## Ag5Al4Mg (space group P4/mmm)
GGA-PBEsol results
V/N: 16 Å^3/atom

## Ag7Al (space group Fmmm)
GGA-PBEsol results
V/N: 16 Å^3/atom

## As4MoNb (space group P2/m), shear strain of +1.5% between the [010] and [001] directions
r²SCAN results
DOS within ~0.4 eV of E_F: 0.337 states/eV per atom
energy difference ΔE with respect to the unstrained lattice: 1.456 meV atom⁻¹
σ_shear: 1.769 GPa

## Li2S6SrY3 (space group C2/m)
GGA-PBEsol results
frequency of the lowest Γ-point optical mode (negative values denote imaginary frequencies): 106.0 1/cm

## Ga4NP3 (space group P3m1), +1% uniaxial strain along [1-100]
r²SCAN results
mean transverse normal strain: -0.255 %

## tetragonal strontium stannate (space group I4/mcm), -2.4% [110] uniaxial strain
HSE results
a-axis lattice constant: 5.621 angstrom
unit-cell parameter c: 8.270 angstrom
density ρ: 6.468 g/cm3
mean distance to the closest neighbouring atom: 2.146 angstrom
min. O–1NN distance: 2.010 angstrom
longest O bond length in the first coordination shell: 2.068 angstrom
experiment: unstrained SrSnO3 (perovskite, Pnma): density = 6.434 g/cm³ (from unit-cell volume)

## MoS4V (space group C2/m)
rVV10 results
V/N: 18 Å^3/atom

## ordered MoS0.5Se1.5 (space group P3m1), +1.5% biaxial strain parallel to (0001)
rev-vdW-DF2 results
V/N: 20 Å^3/atom